In substituting on the Cu site at the (211) twin interface in the θ phase CuAl2, solute coverage of one atom per 0.74 nm² by RPBE (remark: not checked against measurements; a lower, rearranged form isn't counted) => minimum segregation energy over all sites, relative to a substitutional site in bulk CuAl2 (negative if bound) -0.34 eV